According to r2SCAN+rVV10, the band of the Si-H stretch of SiH bonded to three Si (3 modes per cell) at the reacting site after the step SiH2Cl2(g) → SiHCl2* + H* (at two bonded surface atoms (bare Si and bare Si)) on otherwise H-terminated Si(110) (1.3 nm² supercell) (remark: the product may have lower forms) has an ω_harm (intensity-weighted mean) of 2162 1/cm, a Morse-estimated fundamental ν01 of 2083 1/cm and a harmonic freq. (deuterated, H → D) of 1555 1/cm.
At the r2SCAN+rVV10 level, the band of the Si-H stretch of SiH3 bonded to O (the lower in wavenumber of 2 such; one mode per cell) at the reacting site before the step O-SiH3* + H2O → O-SiH2(OH)* + H2 (earlier: SiH3(NiPr2) binds at O-H and loses NiPr2 as HNiPr2) on α-cristobalite SiO2(101) with 4.9 single silanols per nm² (1.6 nm² cell) (remark: such values missed their lab check in r2SCAN+rVV10) shows a harmonic frequency of 2197 1/cm, a Morse-estimated fundamental ν01 of 2119 1/cm and a harmonic freq. (deuterated, H → D) of 1574 1/cm.